Calculated properties

We ran Stillinger-Weber (force field) on Zn4Hg4TeSSe6 (Pm) and found that its mean atomic volume is 25.6 Å³/atom.
We ran PBEsol on RuNiCu4 intermetallic (P4/mmm) and found that its mean atomic volume is 11.5 Å³/atom.
We ran PET-MAD-S 1.6 (machine-learned potential) on the calcium gold indium germanide Ca3AuIn3Ge2 (P-62m) and found that its mean atomic volume is 23.5 Å³/atom.
We ran PBEsol on the scandium gallium aluminum nitride Sc2GaAlN4 (P1) (remark: doubtful: it relaxed to a cell whose proportions differ from the given one's by over 8%) and found that its mean atomic volume is 10.1 Å³/atom.